Calculated properties

CsPdBr3 (space group C2/m), (010) surface, 5.4 Å film | HSE | conduction band minimum below the vacuum level 4.13 eV